Computed values

| Crystal | Space group | Case | Functional | Remark | Electron work function [eV] |
|---|---|---|---|---|---|
| MoNi | - | (110) film, about 11 Å thick ({100} on the underlying cubic axes) | r²SCAN | - | 4.27 |
| orthorhombic NiGe | Pnma | (010) surface, 6.9 Å film | GGA-PBEsol | - | 4.66 |
| 1T-TiSe2 | P-3m1 | sheet, 2 layers | GGA-PBEsol | - | 5.39 |
| lanthanum iron platinum silicide (LaFePtSi2) | I-4m2 | (100) facet, thickness t = 4.1 Å | GGA-PBE | doubtful | 3.84 |
| MgSiTe3 | R3m | sheet, number of layers: 1 | rev-vdW-DF2 | doubtful | 4.84 |
| Ti2ReRu | Fm-3m | (110) surface, 6.6 Å film | GGA-PBE | - | 4.69 |
| intermetallic NiFe | R-3m | (10-10) facet, thickness t = 4.4 Å | GGA-PBE | - | 4.57 |
| scandium vanadium germanide (ScVGe4) | F222 | (110) facet, thickness t = 6.6 Å | GGA-PBE | - | 4.43 |
| intermetallic RuAl2 | I4/mmm | (100) facet, thickness t = 9.4 Å | r²SCAN | - | 4.32 |
| Ge5SiAsP5 | - | S substituting for P (SP) (site 2 of 5) in a sheet, x_S = 20% | PBE+D3(BJ) | doubtful | 4.65 |
| monoclinic dicopper tin trisulfide | - | (010) facet, thickness t = 5.6 Å | LDA | - | 5.17 |
| NbSiC2 | R3m | (11-20) facet, thickness t = 8.0 Å | GGA-PBEsol | - | 4.03 |